First-principles data

At the DFT-PBEsol level, HfZrNb2O8 in I-42m (remark: doubtful) shows a density of states within about 0.4 eV of the Fermi level of 0.508 states/eV per atom.